DFT results

r2SCAN gives the point defect $\mathrm{V_{Mn}}^{×}$ in MnPtBe$_{2}$ (Fm$\bar{3}$m) (manganese-rich environment) a formation energy E$_{f}$ of 0.2 eV.